{"compound": "otherwise H-terminated 4H-SiC(0001̄) with bilayer steps", "system": "reaction SiCl2(g) + CH3* → CH2(SiHCl2)* (insertion in a surface bond) at a surface Si atom at a step's edge, H on an adjacent Si, 2.62 nm² surface cell", "method": "RPBE//r2SCAN+rVV10", "remark": "not checked against measurements", "forward reaction barrier from the adsorbed state [eV]": 1.92, "transition-state energy relative to the separated reactants [eV]": 1.96, "reverse activation energy [eV]": 3.08, "overall reaction barrier, maximum energy rise from any state to a subsequent state [eV]": 1.96}
{"compound": "single Sr atom on freestanding 1H-TaS₂ monolayer with one S vacancy in the top S layer", "system": "relaxed adsorption configuration, approached from below", "method": "rev-vdW-DF2", "remark": "the same calculation in r2SCAN+rVV10 missed its lab check", "out-of-plane position relative to the sheet centre plane [Å]": -2.62}
{"compound": "rock salt Al0.83Sc0.17N with In on 8.33% of the cation sites", "system": "stress-free, one quasi-random Al36Sc8In4N48 cell", "method": "HSE06 on r2SCAN+rVV10 geometries", "remark": "this method missed its lab check", "theoretical bandgap (counting any defect levels) [eV]": 3.56}
{"compound": "otherwise clean Si(111)-2×2 with adatoms", "system": "reaction Cl* + H* → HCl(g) (recombinative desorption) at an adatom and the nearest rest atom (Si-Cl and Ge-H), 1.54 nm² cell", "method": "transition-state theory on RPBE//r2SCAN+rVV10", "remark": "r2SCAN+rVV10 missed its lab check on barriers; the products lie above the transition state", "lg(k/s⁻¹) at 400 °C": 0.5, "lg(k/s⁻¹) at 600 °C": 3.5, "lg(k/s⁻¹) at 800 °C": 5.4, "lg(k/s⁻¹) at 1000 °C": 6.7}
{"compound": "low-density amorphous InGaZnO₄ (5.24 g/cm³)", "system": "Zn atom (with a share of the trapped electrons; neighbours O at 2.02, 2.03 and 2.07 Å; nearest metal Ga at 2.63 Å; 1.59 Å from the defect) at an O vacancy holding one H (charge -1; as H on metal; the missing O was bonded to 1 Ga and 2 Zn; nearest metals Zn at 1.3 Å, Zn at 1.6 Å, Ga at 1.7 Å, In at 3.1 Å and Zn at 3.5 Å)", "method": "r2SCAN", "remark": "not checked against measurements; a learned potential made the glass; metals trap two of the electrons, and in HSE06 such forms are almost never as stable as charge +1; without the cell's charged background, about 0.2 eV higher per unit of positive charge; with the core hole its sign may differ", "Zn 1s BE shift (initial state only) vs. mean Zn BE of the defect-free film [eV]": 0.55, "initial-state zinc 1s core-electron binding energy minus that of the same atom without the defect [eV]": 0.99}
{"compound": "wet-etch step in which aqueous F⁻ breaks the Ti-O bond of the TiO₂ cluster model Ti(OH)₂F-OTi(OH)₃", "system": "3 extra explicit H2O, [etchant] = 1 M, incoming ligand coordinates to the metal first", "method": "ωB97M-V/SMD//B3LYP-D4", "remark": "this method missed its lab check; the metal has fewer neighbors than in many solids, so may react far more easily than its film; the metal may hold too few waters; ωB97M-V's barriers on metals are below measured ones; forms with a further bridge, which can be much lower, were left out", "gas-phase electronic contribution to the activation free energy at 25 °C [kJ mol⁻¹]": 27.4, "implicit-solvent correction to the activation free energy at 25 °C [kJ mol⁻¹]": 26.2, "ΔZPVE term in ΔG‡ (25 °C) [kJ mol⁻¹]": -7.4, "thermal enthalpy contribution to the Gibbs free energy of activation at 25 °C [kJ mol⁻¹]": -0.9, "ΔG‡ − ΔH‡ at 25 °C (entropic term, −TΔS‡) [kJ mol⁻¹]": 1.0}
{"compound": "bare (001) face of TiSi₂ in the C54 structure (Strukturbericht notation)", "system": "bis(cyclopentadienyl)dihydridomolybdenum adsorbed, simulation cell cross-section 1.57 nm²", "method": "optB88-vdW//r2SCAN+rVV10", "remark": "not checked against measurements; the adsorbed molecule has a nearly broken bond; the slab has a lower form", "E_ads of the molecule (negative = bound) [eV]": -2.08}
{"compound": "Si-substituted Pbca HfO₂ (antipolar orthorhombic), Si/(all cations) = 6.25%", "system": "εxx = εyy = +2% referred to the polar phase's (001) plane, this phase's own lowest-energy orientation, one SQS realization, Hf₃₀Si₂O₆₄", "method": "r2SCAN+rVV10", "cell volume normalized per cation site [Å^3]": 33.52, "mean of the two in-plane normal stresses (positive in tension) [GPa]": 7.4}